Crystal  System  Method  Remark  Result
the reaction RuH2* → RuH* + H* on Al/Ru-terminated RuAl(110)  -  rev-vdW-DF2  this method missed its lab check  intrinsic activation energy of the surface step, from the adsorbed reactant 0.28 eV
reaction Ru(CH2CHCHCH2)(PhEt)* → Ru(cyclo[C(CHCH3)CHCHCHCHCH])(CH2CHCHCH2)* + H* on Ru(0001) precovered with 1.3 PhEt per nm²  1.59 nm² cell, PhEt: ethylbenzene  optB88-vdW//rev-vdW-DF2  the same calculation in rev-vdW-DF2 missed its lab check on clean surfaces' barriers; an adsorbate's ring lies on the surface, and has nearly left its metal  intrinsic activation energy of the surface step, from the adsorbed reactant 0.47 eV
reaction SiH2I2* → SiH2I* + I* on Ni-terminated δ-Ni2Si(100) (axes b < a < c) precovered with 5.7 I per nm²  slab cell with a surface area of 1.05 nm²  r²SCAN+rVV10//rev-vdW-DF2  the same calculation in rev-vdW-DF2 missed its lab check on clean surfaces' barriers; an adsorbed state may be short-lived; a lower path, on which other bonds change too, may exist  intrinsic activation energy of the surface step, from the adsorbed reactant 0.66 eV; Ea,rev (from separately adsorbed products) 1.24 eV
the reaction CCHCHCC* → CHCC* + CHC* on Si-terminated Mo5Si3(110)  -  RPBE//rev-vdW-DF2  -  intrinsic activation energy of the surface step, from the adsorbed reactant 1.91 eV
reaction Si2Cl6* → 2 SiCl3* on Si-terminated IrSi(011) (axes b < a < c) precovered with 7.6 Cl per nm²  slab cell with a surface area of 1.57 nm²  RPBE//rev-vdW-DF2  the layer rearranges into a higher form than its reference, and a lower one may exist; only an estimate, as no saddle converged; the reactant is unbound in this method, so this means little  intrinsic activation energy of the surface step, from the adsorbed reactant 5.88 eV
reaction CH2C* → CH2* + C* on Al/Cu-terminated η2-CuAl(001) (axes b < c < a)  -  optB88-vdW//rev-vdW-DF2  the same calculation in rev-vdW-DF2 missed its lab check  intrinsic activation energy of the surface step, from the adsorbed reactant 1.99 eV
reaction Ni(tmeda)Cl2* → Ni(tmeda)Cl* + Cl* on Al/Ni-terminated NiAl(110) precovered with 7.3 CH3 per nm²  1.64 nm² cell, tmeda: tetramethylethylenediamine  rev-vdW-DF2  this method missed its lab check on clean surfaces' barriers; only an estimate, as no saddle converged  intrinsic activation energy of the surface step, from the adsorbed reactant 0.61 eV
CF2O* → CFO* + F* on Ir(100)  -  optB88-vdW//rev-vdW-DF2  the same calculation in rev-vdW-DF2 missed its lab check  intrinsic activation energy of the surface step, from the adsorbed reactant 0.05 eV; transition-state energy relative to the gas-phase reactant -0.65 eV
reaction MoCp(CO)2(NO)* → MoCp(CO)2* + NO* on Mo(321) precovered with 10.8 H per nm²  slab cell with a surface area of 1.67 nm²  r²SCAN+rVV10//rev-vdW-DF2  the same calculation in rev-vdW-DF2 missed its lab check on clean surfaces' barriers; an adsorbed state may be short-lived; a lower path, on which other bonds change too, may exist  intrinsic activation energy of the surface step, from the adsorbed reactant 0.88 eV
reaction Ni(tmeda)Cl2* → Ni(CH3N(CH2)CH2CH2N(CH3)CH3)Cl2* + H* on Ni/Si-terminated NiSi(111) precovered with 7.8 Ni per nm²  1.54 nm² cell, tmeda: tetramethylethylenediamine  rev-vdW-DF2  this method missed its lab check on clean surfaces' barriers; an adsorbed state may be short-lived; it may split as it lands  intrinsic activation energy of the surface step, from the adsorbed reactant 1.07 eV
reaction Rh(EtCp)(cod)* → Rh(cyclo[CH2CH2CHCHCH2CHCHCH])(EtCp)* + H* on Rh(111) precovered with 10.2 H per nm²  1.57 nm² cell, cod: 1,5-cyclooctadiene  rev-vdW-DF2  this method missed its lab check on clean surfaces' barriers  intrinsic activation energy of the surface step, from the adsorbed reactant 0.56 eV; transition-state energy relative to that on the clean surface, both referenced to the gas phase 0.08 eV
*CH3OH → *CH2OH + *H on the Hf/N-terminated HfN(100) facet  -  r²SCAN+rVV10//rev-vdW-DF2  the same calculation in rev-vdW-DF2 missed its lab check  intrinsic activation energy of the surface step, from the adsorbed reactant 1.40 eV; transition-state energy relative to the gas-phase reactant 0.37 eV
surface reaction MoOBr(a) → MoBr(a) + O(a) on the Si termination of hexagonal MoSi2(10-11)  -  RPBE//rev-vdW-DF2  -  intrinsic activation energy of the surface step, from the adsorbed reactant 0.15 eV
reaction Ta(N(CH3)2)4(NH3)* → Ta(HN(CH3)2)(N(CH3)2)3(NH2)* on N-terminated ε-TaN(10-11)  -  optB88-vdW//rev-vdW-DF2  the same calculation in rev-vdW-DF2 missed its lab check; a reactant or product has no intact minimum; further bonds break past the saddle  intrinsic activation energy of the surface step, from the adsorbed reactant 0.84 eV
reaction Cu(dmap)2* → Cu(dmap)* + dmap* on Al-terminated θ-CuAl2(001) precovered with 5.5 C2H5 per nm²  1.83 nm² cell, dmap: 1-dimethylamino-2-propoxide  r²SCAN+rVV10//rev-vdW-DF2  the same calculation in rev-vdW-DF2 missed its lab check on clean surfaces' barriers; the surface itself rearranges; the layer rearranges into a higher form than its reference, and a lower one may exist; an adsorbed state may be short-lived; it may split as it lands  intrinsic activation energy of the surface step, from the adsorbed reactant 0.83 eV
the reaction HI* → H* + I* on Si-terminated NbSi2(10-12) precovered with 5.2 I per nm²  1.53 nm² cell  rev-vdW-DF2  this method missed its lab check on clean surfaces' barriers; the surface itself rearranges; the saddle is mainly another motion than the bond's breaking  intrinsic activation energy of the surface step, from the adsorbed reactant 0.17 eV; Ea,rev (from separately adsorbed products) 1.28 eV; transition-state energy relative to that on the clean surface, both referenced to the gas phase -0.11 eV
the reaction Co(EtCp)2* → Co(cyclo[C(CHCH3)CHCHCHCH])(EtCp)* + H* on Si-terminated CoSi2(111) precovered with 2.0 (EtCp) per nm²  1.49 nm² cell  optB88-vdW//rev-vdW-DF2  the same calculation in rev-vdW-DF2 missed its lab check on clean surfaces' barriers; the layer rearranges into a higher form than its reference, and a lower one may exist; the search may have missed a lower arrangement of the layer  intrinsic activation energy of the surface step, from the adsorbed reactant 1.72 eV; transition-state energy relative to the gas-phase reactant 0.46 eV; transition-state energy relative to that on the clean surface, both referenced to the gas phase 1.03 eV
Cl loss from SiH2Cl2* to give SiH2Cl* and Cl* on the Si-terminated (110) facet of Mo3Si already carrying 17.7 Mo adatoms per nm²  slab cell with a surface area of 1.35 nm²  optB88-vdW//rev-vdW-DF2  the same calculation in rev-vdW-DF2 missed its lab check on clean surfaces' barriers; an adsorbed state may be short-lived; it may split as it lands; a reactant or product has no intact minimum; further bonds break past the saddle  intrinsic activation energy of the surface step, from the adsorbed reactant 0.04 eV
surface reaction cyclo[CH(SiH2)CHCHCHCH]* -> cyclo[CH(SiH)CHCHCHCH]* + H* on the (131) face of C54 TiSi2, Si/Ti-terminated, in the a < b < c setting  -  RPBE//rev-vdW-DF2  an adsorbate has partly split  intrinsic activation energy of the surface step, from the adsorbed reactant 0.48 eV
reaction Zr(Cp)* → Zr(cyclo[CCHCHCHCH])* + H* on Al-terminated D023-ZrAl3(110)  -  optB88-vdW//rev-vdW-DF2  the same calculation in rev-vdW-DF2 missed its lab check  intrinsic activation energy of the surface step, from the adsorbed reactant 1.83 eV
the reaction CH2CHNCH2* → CH2NCHCH* + H* on Al-terminated Ni2Al3(10-11)  -  rev-vdW-DF2  this method missed its lab check  intrinsic activation energy of the surface step, from the adsorbed reactant 1.30 eV; transition-state energy relative to the gas-phase reactant -1.94 eV
SiH2Cl2* scission to SiHCl2* + H* on Si-terminated PtSi (011) (axis convention b < a < c) precovered by 6.3 Cl nm⁻²  slab cell with a surface area of 1.58 nm²  optB88-vdW//rev-vdW-DF2  the same calculation in rev-vdW-DF2 missed its lab check on clean surfaces' barriers; the surface itself rearranges  intrinsic activation energy of the surface step, from the adsorbed reactant 1.04 eV; Ea,rev (from separately adsorbed products) 0.84 eV; transition-state energy relative to the gas-phase reactant 0.62 eV
scission of surface-bound Si(CH3)3(OH) into surface-bound Si(CH3)2(OH) and CH3 on W(110)  -  RPBE//rev-vdW-DF2  -  intrinsic activation energy of the surface step, from the adsorbed reactant 1.19 eV; transition-state energy relative to the gas-phase reactant 1.02 eV
elementary step SiH4* → SiH3* + H* on RuSi(110) (CsCl structure, Ru/Si termination) precovered with 14.4 Si nm⁻²  slab cell with a surface area of 0.97 nm²  r²SCAN+rVV10//rev-vdW-DF2  the same calculation in rev-vdW-DF2 missed its lab check on clean surfaces' barriers; the surface itself rearranges  intrinsic activation energy of the surface step, from the adsorbed reactant 0.93 eV; Ea,rev (from separately adsorbed products) 1.35 eV; transition-state energy relative to the gas-phase reactant 0.72 eV